* Ca6NiAs2 (P-62m), neutral As-site vacancy, 27-atom simulation cell: PBEsol+DMFT largest lasting magnetic moment of any d shell in the paramagnetic regime 0.022 μB, largest instantaneous d-electron local moment 0.885 μB
* Zr2NbPd (P4/mmm), neutral antisite Zr on the Pd sublattice, supercell size: 32 atoms, reference: pure elements: PET-OMAD-S (machine-learned potential) ΔEf 1.97 eV
* In2AlAs3 (1 1 0) (C222_1), 5.6 Å thin film: WC (remark: doubtful: the cells may differ in a second way, such as a distortion that only some of them made, so their differences needn't come from the stated change) electron affinity (EA) 3.76 eV
* Rb2CaNiF6 (Fm-3m): LDA+U largest on-site spin moment 1.847 μB
* Pd13Sn2 (0 1 0) (P-1), 11.9 Å thin film: DFT-HSE06 (remark: doubtful: it includes the strain energy of another functional's geometry) γ_surf 1.53 J/m²
* K8Na3LiP4 (Imm2): DFT (LDA) calculated Eg 0.48 eV
* wurtzite-stannite Cu2HgSiS4, Mn at the Hg position, 1 out of 4: r2SCAN+rVV10 net spin magnetisation per cell 5 μB, largest on-site spin moment 4.325 μB
* Ni2Zn3Ge (Fd-3m): DFT-PBEsol electronic density of states near the Fermi level (within about 0.4 eV) 0.332 states/eV per atom
* MoZn3 (1 1 1) (Pm-3m), 11.0 Å thin film: MS1 electron work function 4.47 eV
* cubic MgZrF6, Hf at the Zr position, 1 out of 4: GW (G0W0 from r2SCAN) calculated maximum gap around the Fermi energy 11.40 eV, calculated occupied-unoccupied gap 11.40 eV
* Pb6SSeTe4 (P1), neutral S self-interstitial, 36-atom simulation cell: M08-SO calculated maximum gap around the Fermi energy 2.772 eV, calculated occupied-unoccupied gap 2.772 eV
* ZnIn2GeN4 (I-42m): HISS calculated Eg 2.28 eV